DD-RSH-CAM gives interstitial F in rutile SnO2 (space group P42/mnm) (remark: the guest may have taken a host atom's site; this charge state isn't settled) a shortest F–Sn separation, defect charge +2 of 2.12 Å.